Calculated properties

compound	space group	case	functional	remark	result
CuBiTe	No. 15	-	DFT (LDA)	-	mean density of states in a window of roughly ±0.4 eV centred on EF 0.410 states/eV per atom
FeBiO4	No. 88	external pressure of 6 GPa	r2SCAN-L	-	mean density of states in a window of roughly ±0.4 eV centred on EF 0.264 states/eV per atom; spin polarization around the Fermi energy 63.64 %; maximum local spin moment 2.589 Bohr magnetons
Rh3Ni3Ru2Al8	No. 123	ε_biax = -0.5% in the (001) plane	v2-sregTM	-	mean density of states in a window of roughly ±0.4 eV centred on EF 0.342 states/eV per atom
CrPt6Au	P4/mmm	spins ferromagnetic	mBEEF	-	mean density of states in a window of roughly ±0.4 eV centred on EF 1.038 states/eV per atom; spin polarization around the Fermi energy 24.86 %; maximum local spin moment 2.982 Bohr magnetons
MgLaYAl	No. 129	-	DFT-r2SCAN	-	mean density of states in a window of roughly ±0.4 eV centred on EF 0.719 states/eV per atom; energy relative to the ordered F-43m structure 18.51 meV atom⁻¹
Mn2RhSe4	No. 12	moments aligned in the same direction	DFT-r2SCAN	-	mean density of states in a window of roughly ±0.4 eV centred on EF 0.429 states/eV per atom; spin polarization around the Fermi energy 47.02 %; maximum local spin moment 4.153 Bohr magnetons
Ba3FeSn2O9	No. 164	-	AM05	-	mean density of states in a window of roughly ±0.4 eV centred on EF 0.144 states/eV per atom; spin polarization around the Fermi energy 26.35 %; maximum local spin moment 3.170 Bohr magnetons
HfTi3Se8	C2/m	at 0.5 GPa	vdW-DF2	-	mean density of states in a window of roughly ±0.4 eV centred on EF 0.291 states/eV per atom
Ti2RhNiAg2Al2	No. 99	-	DFT-HSE06	-	mean density of states in a window of roughly ±0.4 eV centred on EF 0.322 states/eV per atom
Ti6ZnSn	No. 123	uniaxial ε_[001] = -3%, ε⊥ = 0	vdW-DF3-opt1	-	mean density of states in a window of roughly ±0.4 eV centred on EF 1.302 states/eV per atom
CsRbCd2SbAs	P4mm	-	DFT (LDA)	-	mean density of states in a window of roughly ±0.4 eV centred on EF 0.104 states/eV per atom
Pd9AgBi2	No. 123	external pressure of 6 GPa	DFT-r2SCAN	-	mean density of states in a window of roughly ±0.4 eV centred on EF 0.578 states/eV per atom
La12PdAuIn4	No. 189	ε_biax = -2.25% in the (0001) plane	DFT-HSE06	-	mean density of states in a window of roughly ±0.4 eV centred on EF 0.993 states/eV per atom; average of the two in-plane principal stresses (tension taken as positive) -1.164 GPa
MnPd4Ni	No. 2	-	DFT-HSE06	-	mean density of states in a window of roughly ±0.4 eV centred on EF 0.370 states/eV per atom; spin polarization around the Fermi energy -15.84 %; maximum local spin moment 4.404 Bohr magnetons
UCo3	No. 166	ε_biax = +4.5% in the (0001) plane	PBEsol+SOC	-	mean density of states in a window of roughly ±0.4 eV centred on EF 1.941 states/eV per atom
NbWSe2Te2	No. 156	under biaxial strain of +1% in the (0001) plane, other dimensions fixed	DFT-r2SCAN	doubtful: the average over energy may be far from the value at the Fermi level itself, and can even change the other way	mean density of states in a window of roughly ±0.4 eV centred on EF 0.438 states/eV per atom
Fe5Co6Ga	Immm	-	DFT-HSE06	-	mean density of states in a window of roughly ±0.4 eV centred on EF 0.128 states/eV per atom; spin polarization around the Fermi energy 75.79 %; maximum local spin moment 3.242 Bohr magnetons
Co4CuSe8	No. 216	-	GAM	-	mean density of states in a window of roughly ±0.4 eV centred on EF 0.711 states/eV per atom
PbNb6S16	No. 38	-	DFT-HSE06	-	mean density of states in a window of roughly ±0.4 eV centred on EF 0.169 states/eV per atom
Co2AgCu	No. 99	-	DFT-PBEsol	-	mean density of states in a window of roughly ±0.4 eV centred on EF 0.830 states/eV per atom; spin polarization around the Fermi energy -54.83 %; maximum local spin moment 1.633 Bohr magnetons
TiMoVO6	No. 163	in the unit cell of TiMoTaO6	DFT-r2SCAN	-	mean density of states in a window of roughly ±0.4 eV centred on EF 0.378 states/eV per atom; spin polarization around the Fermi energy 99.43 %; maximum local spin moment 1.644 Bohr magnetons
Ni3AlAg2Cu9	No. 8	-	HISS	-	mean density of states in a window of roughly ±0.4 eV centred on EF 0.220 states/eV per atom; spin polarization around the Fermi energy -4.54 %; maximum local spin moment 0.966 Bohr magnetons
In4SiS3	Pmmm	-	v2-sregTM	-	mean density of states in a window of roughly ±0.4 eV centred on EF 0.295 states/eV per atom
Rh4AuMg3	I41/amd	at 10 GPa	DFT-PBEsol	-	mean density of states in a window of roughly ±0.4 eV centred on EF 0.786 states/eV per atom